Task: estimate the a collision-limit estimate on ωB97M-V//PBE0-D3(BJ) with Lindemann falloff result for the gas-phase reaction RuCp2 → Ru(cyclo[CCHCHCHCH])Cp + H (remark: not checked against measurements).
Answer: common logarithm of an upper bound to k in s⁻¹ at 300 °C, N2 bath gas at 100 Pa -26.4

Task: estimate the a collision-limit estimate on ωB97M-V//PBE0-D3(BJ) with Lindemann falloff result for the gas-phase reaction CO2 → CO + O (remark: not checked against measurements; the products need a change of spin).
Answer: common logarithm of an upper bound to k in s⁻¹ at 300 °C, N2 bath gas at 100 Pa -37.5

Task: estimate the a collision-limit estimate on CCSD(T)//PBE0-D3(BJ) with Lindemann falloff result for the gas-phase reaction AlH2(iPr-amd) → AlH(iPr-amd) + H (iPr-amd: N,N'-diisopropylacetamidinate) (remark: not checked against measurements).
Answer: common logarithm of an upper bound to k in s⁻¹ at 300 °C, N2 bath gas at 100 Pa -16.7

Q: What does a collision-limit estimate on r²SCAN-D4//PBE0-D3(BJ) with Lindemann falloff give for the gas-phase reaction Ru(C2H5)Cp(CO)2 → RuCp(CO)2 + C2H5 (remark: not checked against measurements)?
A: The common logarithm of an upper bound to k in s⁻¹ at 300 °C, N2 bath gas at 100 Pa is 1.7.

Q: What does a collision-limit estimate on PBE0-D3(BJ) with Lindemann falloff give for the gas-phase reaction CH3NCHC(CH2)OH → CH2NCHC(CH2)OH + H (remark: not checked against measurements)?
A: The common logarithm of an upper bound to k in s⁻¹ at 300 °C, N2 bath gas at 100 Pa is -13.6.

Q: What does a collision-limit estimate on r²SCAN-D4//PBE0-D3(BJ) with Lindemann falloff give for the gas-phase reaction Al(N(CH3)2)2(acac) → Al(N(CH3)2)2 + acac (acac: acetylacetonate) (remark: not checked against measurements)?
A: The common logarithm of an upper bound to k in s⁻¹ at 300 °C, N2 bath gas at 100 Pa is -28.5.

Task: estimate the transition-state theory on r²SCAN-D4//PBE0-D3(BJ) with Lindemann falloff result for the gas-phase reaction CoCp2 → Co + [CH]1[CH][CH][CH]([CH]2[CH][CH][CH][CH]2)[CH]1 (remark: the same calculation in ωB97M-V missed its lab check on main-group rates; the saddle lies below the separated products; a ground state's spin is unsure; a bond opens before this saddle, over an unknown barrier; the products need a change of spin).
Answer: common logarithm of an upper bound to k in s⁻¹ at 300 °C, N2 bath gas at 100 Pa -26.6

Q: What does a collision-limit estimate on CCSD(T)//PBE0-D3(BJ) with Lindemann falloff give for the gas-phase reaction N2 → 2 N (remark: not checked against measurements)?
A: The common logarithm of an upper bound to k in s⁻¹ at 300 °C, N2 bath gas at 100 Pa is -76.9.